DFT results

PBEsol run on CdHg4SSe4 [I-4m2] finished: incompressibility = 53 GPa
PET-MAD-S 1.6+D3(BJ) (machine-learned potential) run on MgZn4S4Te [R3m] finished: incompressibility = 66 GPa
PET-MAD-S 1.6 (machine-learned potential) run on In7P6As [R3m] finished: incompressibility = 63 GPa
PBEsol run on ZnSc4Zr [P4/mmm] finished: incompressibility = 67 GPa
r2SCAN run on post-perovskite CaPtO3 finished: incompressibility = 170 GPa
PET-OMAD-S (machine-learned potential) run on MoRu3Al2 [P4/mmm] finished: incompressibility = 230 GPa
HISS run on Ti2GeN [R-3m] finished: incompressibility = 190 GPa
PBEsol run on TiIrCoAl [F-43m] finished: incompressibility = 219 GPa
PET-OMAD-S (machine-learned potential) run on Hg2CdZnTe4 [I-4] finished: incompressibility = 42 GPa
SevenNet-l3i5 (machine-learned potential) run on MgPb4Se5 [C2/m] finished: incompressibility = 47 GPa
r2SCAN run on Ca2LaS3 [P-3m1] finished: incompressibility = 67 GPa
PBEsol run on Zn6S2SeTe3 [P3m1] finished: incompressibility = 59 GPa